Calculated properties

With LDA, we obtain for a sheet of GaTeCl (Pnnm) (2 layers) an orientationally averaged effective hole mass (harmonic average) of 0.280 m0. With r2SCAN, we obtain for orthorhombic AlAs$_2$In$_5$P$_4$ (Pmm2) an orientationally averaged effective hole mass (harmonic average) of 0.187 m0 and a mixing energy relative to In$_5$AlP$_6$ and In$_5$AlAs$_6$ in the Pmm2 structure of 1.725 meV/atom.